r2SCAN+D4 gives AsCl3 (space group Pnma, #62) a crystal lattice energy of 53.8 kJ mol⁻¹.

r2SCAN+D3 gives SiH4 (space group P213, #198) a crystal lattice energy of 15.4 kJ mol⁻¹.